First-principles data

| crystal | case | theory | remark | result |
|---|---|---|---|---|
| bilayer of BiTeCl (Cl-Bi-Te from the bottom) on BiTeCl (Te-Bi-Cl from the bottom) in AbC AcB stacking | stacking written from the bottom layer up, anion sites capitalized | rev-vdW-DF2 | not checked against measurements | electrostatic potential of the top vacuum region relative to the bottom one -46.0 mV; wavenumber of the rigid-layer shear mode 14.9 cm^-1; rigid-layer breathing mode frequency 23.0 cm^-1; mean on-site electrostatic potential of the top layer with respect to that of the bottom layer -47.1 mV |
| untwisted (0°) bilayer of MgBr2 atop ZrSe2 with the bottom-to-top stacking sequence AbC BcA | stacking notation starts at the bottom, capitals mark anions, common in-plane lattice imposed on the layers | optB86b-vdW | not checked against measurements | electrostatic potential of the top vacuum region relative to the bottom one 86.5 mV; wavenumber of the rigid-layer shear mode 12.2 cm^-1; rigid-layer breathing mode frequency 31.1 cm^-1 |